Computed values

Ta3Re3S11Cl (P-1), distant pair by optB88-vdW (remark: doubtful: it includes the strain energy of another functional's geometry) → pair interaction energy (negative = attractive) 0.112 eV
Cu4Zn2Sn2CSe7 (Cm), far pair by DFT (PBEsol) (remark: doubtful) → pair interaction energy (negative = attractive) -0.102 eV
Ti6O11Cl (Cm), distant pair by DFT (PBEsol) (remark: doubtful: the reference from which the result counts may be unsound) → pair interaction energy (negative = attractive) 1.409 eV
Be7FeCu8 (Fd-3m), far pair by HISS (remark: doubtful: it includes the strain energy of another functional's geometry) → pair interaction energy (negative = attractive) 0.180 eV
Ta7PbW8 (C2/m), far pair by r2SCAN meta-GGA (remark: doubtful) → pair interaction energy (negative = attractive) -0.170 eV
Bi3Sb3O3AsS5 (Cm), distant pair by rVV10 (remark: doubtful: the cells may differ in a second way, such as a distortion that only some of them made, so their differences needn't come from the stated change) → pair interaction energy (negative = attractive) 0.746 eV
Ta3W3S6SbTe5 (Cm), intermediate pair configuration by HSE06+D3(BJ) (remark: doubtful: it includes the strain energy of another functional's geometry) → pair interaction energy (negative = attractive) -0.505 eV
Ga8PGeAs5Sb (P1), distant pair by r2SCAN meta-GGA (remark: doubtful: the reference from which the result counts may be unsound) → pair interaction energy (negative = attractive) -0.197 eV
rhodium aluminum antimonide Rh8Al7Sb (Fd-3m), distant pair by HSE06 hybrid DFT (remark: doubtful: it includes the strain energy of another functional's geometry) → pair interaction energy (negative = attractive) -0.130 eV
Zr-Ti-V-Mo compound Zr4Ti7VMo4 (C2/m), distant pair by HSE06 hybrid DFT (remark: doubtful: it includes the strain energy of another functional's geometry) → pair interaction energy (negative = attractive) -0.035 eV
iron ruthenium silicide Fe4RuSi7 (I4/mmm), intermediate pair configuration by SCAN (remark: doubtful: it includes the strain energy of another functional's geometry) → pair interaction energy (negative = attractive) 1.308 eV
Pd3Nb6S16Br2 (Cm), near pair by r2SCAN meta-GGA (remark: doubtful: it includes the strain energy of another functional's geometry) → pair interaction energy (negative = attractive) -0.215 eV